OH-terminated amorphous InGaZnO4 (6.9 OH nm⁻²), band of the Al-O stretch of O bonded to Al and two Zn (one mode per cell) at the reacting site after the step O-AlCl2* + H2O → O-AlCl(OH)* + HCl (earlier: AlCl3 monomer binds at O-H and loses Cl as HCl), lateral cell size 1.2 nm²
functional: r2SCAN+rVV10
remark: such values missed their lab check in r2SCAN+rVV10; one small patch, and a learned potential made the glass; noisy force constants; the product may have lower forms
harmonic normal-mode frequency: 829 1/cm
harmonic frequency with H replaced by D: 823 1/cm

hydroxylated α-cristobalite SiO2(101) (single silanols, 4.9 OH/nm²), band of the Si-O stretch of OH bonded to Si (mixed with the motion of the slab's own bonds; 2 modes per cell) at the reacting site after the step O-HfCl3* + tBuOH → O-HfCl2(OtBu)* + HCl (earlier: HfCl4 binds at O-H and loses Cl as HCl), lateral cell size 1.6 nm²
functional: r2SCAN+rVV10
remark: such values missed their lab check in r2SCAN+rVV10; the product may have lower forms
ω_harm (intensity-weighted mean): 968 1/cm
harmonic frequency with H replaced by D: 961 1/cm